DFT results

Crystal; Symmetry; Case; Theory; Remark; Result
CrTa₂CN₂; I4/mmm; -; HISS; -; calculated band gap 0.00 eV
Ge6NbTe8; R-3; -; rev-vdW-DF2; -; energy of formation -0.02 eV/atom
Ag₅Pd₃; P2/m; -; MACE-MPA-0 (machine-learned potential); -; "shear modulus (Hill average) 37.39 GPa; Young's modulus (Hill average) 100.4 GPa; Poisson's ratio (Hill average) 0.343; longitudinal speed of sound in a polycrystal 3.847 km/s; transverse speed of sound in a polycrystal 1.883 km/s; elastic Debye temperature 245.3 K"
MgCu₂TiTe₄; I-4; -; MS2; -; volume 28.0 Å³/atom
Co₇Sn; Fm-3m; using the Rh₇Sn cell parameters; vdW-DF-cx; -; "density of states within about 0.2 eV of the Fermi level 1.734 states/eV per atom; spin polarisation near the Fermi level -78.02 %; largest spin moment on one atom 1.892 μB"
CaO₆Br₂; C2/c; -; PBEsol; -; bulk modulus 32 GPa
HoNiBi; F-43m; -; r2SCAN; -; "density of states within about 0.2 eV of the Fermi level 2.603 states/eV per atom; mean Fermi velocity 0.745 10⁵ m/s; spin polarisation near the Fermi level -86.55 %; largest spin moment on one atom 3.684 μB"
TaRh; Pmma; -; SevenNet-l3i5 (machine-learned potential); -; bulk modulus 237 GPa
Mg3CdZn2Te6; Cm; -; HSE06; -; energy of formation -0.81 eV/atom
Fe₃Mn₂Pt₄Au₃; P2/m; -; PBEsol; -; energy of formation -0.03 eV/atom
Mg2VO3; P-3m1; -; PET-OMat-S (machine-learned potential); doubtful: it relaxed to a cell whose proportions differ from the given one's by over 8%; "shear modulus (Hill average) 98.85 GPa; Young's modulus (Hill average) 242.3 GPa; elastic constant C11 281.6 GPa; elastic constant C12 81.33 GPa; elastic constant C13 83.48 GPa; elastic constant C33 264.2 GPa"
RuCo₂NiIrAl₅; Amm2; -; PBEsol; -; volume 12.2 Å³/atom